DFT results

At the HISS level, an O vacancy near the a-HfO2/monolayer-MoS2 interface (3.1 Å into the amorphous HfO2 from interface 1, total charge +2, reaction: among the atoms of H in the O vacancy + H on a nearby anion, a step that breaks O-H and forms Hf-H, O-H and O-H) (remark: one path at one site in one model; a more direct path may be much lower; not checked against measurements) shows a forward energy barrier of 1.89 eV and a reverse activation energy of 1.52 eV.

At the HSE06 hybrid DFT level, a Si dangling bond (backed by three Si) near the interface of HfSiO4 on Si(001) (0.5 Å into the Si from interface 2, the lower (001) face of Si against HfSiO4, total charge 0, reaction: Si-H + H′2 → Si-H′ + HH′) (remark: one path at one site in one model; this method missed its lab check) shows a forward energy barrier of 2.45 eV, a reverse activation energy of 2.48 eV and an E_FS − E_IS of -0.04 eV.